{"compound": "adsorbate-free Ni (111) facet", "system": "surface Ni atom (bonded to 9 Ni, and to Ti of the adsorbate; level with the adsorbate-free surface's top heavy atom; one of 2 alike) beside the adsorbed product of the step Ti(NMe2)4 → Ti(NMe2)3* + NMe2*, surface concentration Γ = 1.20 nm⁻²", "method": "RPBE ΔSCF on r2SCAN+rVV10 geometries", "remark": "its lab check passed, but had no case like this; its calibration, in a metal, may not carry over; the product may have lower forms; about the mean of a spin-split line", "Ni 2p3/2 binding energy (referenced to the Fermi level, calibrated to one measured line) [eV]": 851.81}
{"compound": "clean NiSi(010) (Pnma setting, b the shortest axis)", "system": "surface Ni atom (bonded to 5 Si, and to I and Ti of the adsorbate; level with the adsorbate-free surface's top heavy atom) beside intact adsorbed TiI4, surface concentration Γ = 0.89 nm⁻²", "method": "PBEsol ΔSCF on r2SCAN+rVV10 geometries", "remark": "its lab check passed, but had no case like this; the thin slab distorts; the surface is metastable, as it has a lower form; partly dissociated, with a bond stretched by over 18%; its calibration, in a metal, may not carry over; at best metastable, as a reacted form is lower", "Ni 2p3/2 binding energy (referenced to the Fermi level, calibrated to one measured line) [eV]": 852.72}
{"compound": "α-cristobalite SiO2(101) with 4.9 single silanols per nm²", "system": "Ni atom (in H3N2Ni; bonded to 2 N, and to 2 O of the surface) of the adsorbed product of the step O-Ni(acac)* + N2H4 → O-Ni(NHNH2)* + Hacac (earlier: Ni(acac)2 binds at O-H and loses acac as Hacac), coverage 0.61 per nm²", "method": "HSE06 ΔSCF on r2SCAN+rVV10 geometries", "remark": "its lab check passed, but had no case like this; its calibration, in a metal, may not carry over; the product may have lower forms; less sure, as electrons probably drifted into a level that the hole pulls down; functionals disagree widely; less sure for a transition metal in a compound", "BE(Ni 2p3/2) relative to E_vac of the surface prior to adsorption (single-line experimental calibration) [eV]": 861.17}
{"compound": "bare NiAl(110)", "system": "surface Ni atom (bonded to 6 Al and 4 Ni, and to W of the adsorbate; 0.2 Å below the adsorbate-free surface's top heavy atom) beside intact adsorbed WOCl4, coverage 1.08 per nm²", "method": "RPBE ΔSCF on r2SCAN+rVV10 geometries", "remark": "its lab check passed, but had no case like this; partly dissociated, with a bond stretched by over 18%", "Ni 2p3/2 binding energy (referenced to the Fermi level, calibrated to one measured line) [eV]": 853.02, "EB(Ni 2p3/2) − EB(substrate Ni 2p3/2) [eV]": 0.15}